Calculated properties

Calculations on an I_Se center in ordered GeS₁.₅Se₀.₅ (space group Cm) (1 in every 6 substituted) with r²SCAN+D3(BJ) yield a calculated largest E_g near the Fermi energy of 1.344 eV and a calculated ε(lowest unoccupied) − ε(highest occupied) of 0.188 eV.
Calculations on Al substituting for Zn (site 1 of 4) in MgZnSe2 (space group Cm) (1 in 8) with HSE06 yield a calculated largest E_g near the Fermi energy of 2.511 eV and a calculated ε(lowest unoccupied) − ε(highest occupied) of 0.000 eV.